Computed values

compound	space group	system	method	remark	result
the reaction RuF5* + AlCl3* → AlCl3F* + RuF4* on Al-terminated RuAl(100)	-	-	harmonic transition-state theory on rev-vdW-DF2	this method missed its lab check on barriers	200 °C forward rate constant per site at unit coverages, log10(k/s⁻¹) 6.7; 300 °C forward rate constant per site at unit coverages, log10(k/s⁻¹) 7.8; 400 °C forward rate constant per site at unit coverages, log10(k/s⁻¹) 8.7; log10 of the backward rate constant in site⁻¹ s⁻¹ at 300 °C and unit coverages -10.8
β-silicon nitride	-	defect pair of the H interstitial and a P-on-Si substitution, charge -1, spin 1/2, about C1 symmetry, nucleus: N with 3 Si at 1.72 to 1.74 Å, 3.0 Å from the atom with the most spin	HSE06	this charge is never the stable one	¹⁴N isotropic hyperfine coupling constant 4.64 MHz; nitrogen-14 anisotropic hyperfine parameter (A∥ − a)/2 1.91 MHz; e²Qq/h (¹⁴N) -2.44 MHz; asymmetry parameter of the electric-field-gradient (EFG) tensor 0.16; N↑ − N↓ in the atom's Voronoi cell 0.044 electrons; site-projected net spin of s character (PAW sphere) 0.002 electrons
Sr-doped polar orthorhombic ZrO2 (Pca2₁) with Sr on 6.25% of cation sites and charge-compensating vacancies on 3.12% of O sites	-	(111) film, 0% biaxial strain, one Zr30Sr2O62 SQS	r²SCAN+rVV10	-	Born effective charge Z* of Sr (average) 2.64 e; Born effective charge Z* of Zr (average) 5.32 e; Born effective charge Z* of O (average) -2.66 e
gas-phase dissociative ionization e⁻ + SiMe3(O2CH) → SiMe2(O2CH) + CH3⁺ + 2 e⁻	-	-	PBE0-D3(BJ)//ωB97X-D3(BJ)	not checked against measurements	minimum energy thermochemically required for the reaction at 0 K 13.82 eV
MnP-type palladium monogermanide	#62	after r2SCAN structural relaxation, unit cell with b < a < c	HSE06 + Boltzmann transport with a constant mean free path	not checked against measurements	[ρ(B) − ρ(0)]/ρ(0) (orbital, B ⊥ J, mean of three axes, Bλ = 100 T nm) 1.3 %; [ρ(B) − ρ(0)]/ρ(0) (orbital, B ⊥ J, mean of three axes, Bλ = 1000 T nm) 31 %; orbital Δρ/ρ (B ∥ I, three-axis average, Bℓ = 100 T nm) 0.52 %; orbital Δρ/ρ (B ∥ I, three-axis average, Bℓ = 1000 T nm) 11 %
one copper atom incorporated substitutionally on the silicon sublattice of tetragonal MoSi2 at 2.3 Å below the Mo/Si-terminated (110) surface	-	-	BEEF-vdW on rescaled rev-vdW-DF2 geometries	the same calculation in rev-vdW-DF2 missed its lab check on pure metals	formation energy of substitutional Cu on the Si site (referenced to the elemental solids) 1.74 eV
wurtzite AlN	P63mc	B on Al's site, charge +1, spin 1/2, about Cs symmetry, nucleus: Al with 4 N at 1.86 to 1.88 Å, 1.88 Å from the atom with the most spin, mean of 2 alike	DD-PBE0 on HSE06 geometries	the sign means little, as η is near 1	²⁷Al nuclear quadrupole coupling constant (NQCC) -3.38 MHz
pristine Au(111)	-	ordered monolayer of the phosphonic acid C12H27O3P (R-PO(OH)2 → RPO3H* + ½ H2, R = dodecyl), 3.43 molecules per square nanometre, with 1 in the computational cell	rev-vdW-DF2	not checked against measurements; without the herringbone reconstruction	energy change per molecule on reaction of the gas with the uncoated surface (negative if energy is released) -1.33 eV; areal reaction energy ΔE/A (uncoated surface and gas as reference, ΔE < 0 favorable) -4.6 eV/nm²; work function of the bare surface 5.46 eV